1. rutile SnO2 in P42/mnm, Ga on Sn's site next to a vacancy of O, charge +2, spin 1/2, about Cs symmetry, nucleus: Sn with 6 O at 2.04 to 2.08 Å, 4.7 Å from the atom with the most spin: PBEsol on HSE06 geometries (remark: the isotropic part lacks core polarization) isotropic component of the tin-119 hyperfine tensor 23.3 MHz, axial component b of the tin-119 hyperfine tensor (A∥ = A_iso + 2b) 0.32 MHz
2. monoclinic HfO2 in P21/c, Sn on Hf's site next to W on Hf's site, charge 0, spin 1, about C1 symmetry, nucleus: Sn with 7 O at 2.03 to 2.35 Å, part of the defect, 3.41 Å from the atom with the most spin: r²SCAN on HSE06 geometries (remark: the isotropic part lacks core polarization) isotropic component of the tin-119 hyperfine tensor -596 MHz, axial component b of the tin-119 hyperfine tensor (A∥ = A_iso + 2b) -4.22 MHz
3. A-lanthanum(III) oxide, Sn replacing La (Sn_La), charge -2, spin 1/2, about C1 symmetry, nucleus: Sn with 3 O at 2.27 to 2.31 Å, part of the defect and with the most spin: r²SCAN on HSE06 geometries (remark: this charge is never the stable one; the isotropic part lacks core polarization) isotropic component of the tin-119 hyperfine tensor 1349 MHz, axial component b of the tin-119 hyperfine tensor (A∥ = A_iso + 2b) -398 MHz
4. elemental silicon, Cr–Sn defect pair (Cr_i–Sn_Si), charge +1, spin 5/2, about C2v symmetry, nucleus: Sn with 4 Si at 2.52 to 2.61 Å and 1 Cr at 2.84 Å, part of the defect, 2.84 Å from the atom with the most spin: DD-PBE0 on HSE06 geometries (remark: the isotropic part lacks core polarization) isotropic component of the tin-119 hyperfine tensor 25.6 MHz, axial component b of the tin-119 hyperfine tensor (A∥ = A_iso + 2b) -15.6 MHz
5. monoclinic gallia, O–Sn defect pair (O_i–Sn_Ga), charge 0, spin 1/2, on the Ga site with 6 O at a mean 2.00 Å, about C1 symmetry, nucleus: Sn with 7 O at 2.04 to 2.20 Å, part of the defect, 2.2 Å from the atom with the most spin: r²SCAN on HSE06 geometries (remark: this charge is never the stable one; the isotropic part lacks core polarization) isotropic component of the tin-119 hyperfine tensor 351 MHz, axial component b of the tin-119 hyperfine tensor (A∥ = A_iso + 2b) 10.7 MHz
6. gallium(III) nitride, vacancy–Sn defect pair (V_Ga–Sn_Ga), charge +1, spin 3/2, about Cs symmetry, nucleus: Sn with 4 N at 1.99 to 2.08 Å, part of the defect, 4.67 Å from the atom with the most spin: DD-PBE0 on HSE06 geometries (remark: the ground state is unsure; the isotropic part lacks core polarization) isotropic component of the tin-119 hyperfine tensor 17.9 MHz, axial component b of the tin-119 hyperfine tensor (A∥ = A_iso + 2b) 0.72 MHz